[HISS] O interstitial close to the Si(111)/SiO2 interface, interface 1, 0.6 Å into the Si, coordinated by 2 Si in charge state 0 and 2 Si in charge state -2, Fermi level at the valence-band maximum of Si, relative to the O2 molecule (remark: one site in one model; not checked against measurements): formation energy (q = 0) = -4.07 eV
[HSE06 + one-dimensional multiphonon theory] Si, Si_{i}–As_{Si} center, total spin moment of 0 μB in the +1 charge state and 1 μB in the 0 charge state (remark: it has rearranged away from the named sites; one vibration describes it poorly; such values missed their lab check badly, and real capture can be far faster): hole capture cross section by direct multiphonon emission at 300 K for the defect in charge state 0 = 7.1e-16 cm², hole capture cross section by direct multiphonon emission at 150 K for the defect in charge state 0 = 3.9e-16 cm², hole capture cross section by direct multiphonon emission at 450 K for the defect in charge state 0 = 8.7e-16 cm², nonradiative hole capture coefficient at 300 K, direct multiphonon emission, for a centre initially in charge state 0 = 1.1e-08 cm³/s, apparent activation energy E_σ for hole capture at charge 0, from the cross-section near 300 K = 0.02 eV
[DD-r2SCAN] α-quartz SiO2 [P3_221], Sn_{Si}–S_{O} center, net magnetization 1 μB (q = +3), 0 μB (q = +2), metastable geometry for q = +2 (remark: it has rearranged away from the named sites; one charge is never the lowest (negative U); an unsure charge correction): mass-weighted lattice relaxation ΔQ between the +3 and +2 charge states = 5.25 amu^½ Å, ΔR_max between charge states +3 and +2 = 0.33 angstrom
[PBEsol on r2SCAN+rVV10 geometries] free-standing HfO2 slab (parent phase: polar orthorhombic Pca21, orientation: (111), cation layers: 10), P along [001], double-sided H2O adsorption (4 per face) with 1 H⁺ removed at P+ and re-adsorbed at P−, all per 45 Å² cell (remark: not checked against measurements): surface energy (mean of both faces, relative to the crystal and free H2O at 0 K) = -0.41 J/m², excess energy over the bulk monoclinic (P21/c) polymorph and free H2O molecules at 0 K = 2.0 meV per cation, energy of the uncleaved crystal above the bulk monoclinic phase (space group P21/c) = 60.0 meV per cation, H2O uptake energy per cell with respect to the clean slab (negative values favor uptake) = -11.319 eV
[rev-vdW-DF2] reaction Ir(Cp)* → Ir* + (Cp)* on Ir(111) precovered with 3.9 N per nm², 1.03 nm² surface supercell (remark: DFT didn't follow the whole path): stretched Ir-C bond length in the TS geometry (bond breaking) = 2.30 angstrom, absolute value of the transition-state imaginary frequency, frozen slab = 82 1/cm, q_Bader(ads) at the TS = 0.25 e, ZPE correction to the forward barrier = -0.10 eV
[r2SCAN on HSE06 geometries] theta-Al2O3 [C2/m], N on O's site next to a vacancy of Al, charge -2, spin 1, on the Al site with 4 O at a mean 1.77 Å and the O site with 3 Al at a mean 1.83 Å, about Cs symmetry, nucleus: Al with 5 O at 1.84 to 2.09 Å and 1 N at 1.93 Å, 1.93 Å from the atom with the most spin, mean of 2 alike (remark: the isotropic part lacks core polarization): ²⁷Al isotropic hyperfine coupling constant = -13.4 MHz, axial part b of the aluminum-27 hyperfine interaction (A∥ = A_iso + 2b) = 2.38 MHz
[r2SCAN+rVV10] clean monoclinic ZrO2(-111) surface, surface O atom (bonded to 2 Zr, and to Ti of the adsorbate; 0.1 Å above the adsorbate-free surface's top heavy atom) beside intact adsorbed Ti(NMe2)4, 0.75 nm⁻² coverage: shortest O–Zr bond = 2.09 angstrom, length of the longest oxygen–zirconium bond = 2.19 angstrom, O–Ti bond length to the adsorbate = 2.06 angstrom
[r2SCAN+rVV10 on r2SCAN geometries] Ru [P6_3/mmc], decohesion at a (0001) layer of cobalt atoms substituting for ruthenium, 5.26 Co atoms/nm² (1 per 3 primitive surface cells), charge-neutral supercell, cleaved between atomic layers 2.13 Å apart (remark: not checked against measurements): rigid ΔW_sep per Co atom (doped minus pure crystal) = -0.51 eV, maximum traction under rigid separation (estimated at the r2SCAN peak-traction opening) = 39.4 GPa, relative change in cohesive strength vs. the pure crystal (estimated at the r2SCAN peak-stress separation) = -6.2 %